Calculated properties

C52H46O4 in P-1, at 4 GPa
functional: M06-2X
theoretical band gap: 4.69 eV

VMn<sub>2</sub>GaO<sub>6</sub> in No. 146, (0001) plane strained biaxially by +0.8%
functional: HSE06
net magnetic moment: 1.00 μB per atom

Cu<sub>8</sub>Al in No. 12
functional: BLYP
remark: doubtful: it includes the strain energy of another functional's geometry
formation energy: -0.06 eV per atom

NaCl-type HgO, at a pressure of 8 GPa
functional: AM05
density of states within about 0.2 eV of the Fermi level: 0.367 states/eV per atom
mean Fermi velocity: 3.441 10⁵ m/s